We ran r2SCAN+rVV10 on the band of the Si-F stretch of F bonded to Si (4 modes per cell) on amorphous SiO2 with a surface fluorine concentration of 4.1 at./nm² (simulation cell of 1.5 nm²) (remark: such values missed their lab check in r2SCAN+rVV10; one small patch, and a learned potential made the glass) and found that its harmonic vibrational frequency (intensity-weighted average) is 961 cm⁻¹.